When MnVO4 (space group Cc) is calculated with r2SCAN+U, the density is 4.47 g/cm³ and the energy above competing phases is 40 meV/atom.
When LiFe3O5 (space group P21) is calculated with r2SCAN, the volume is 13.2 Å³/atom.
When CuMn2Cl6 (space group C2/m) is calculated with r2SCAN+U+rVV10, the formation energy is -1.28 eV/atom.
We ran r2SCAN+rVV10 on RbGeBr3 (space group P213) and found that its density is 3.45 g/cm³, its energy above competing phases is 49 meV/atom and its cohesive energy is 3.01 eV/atom.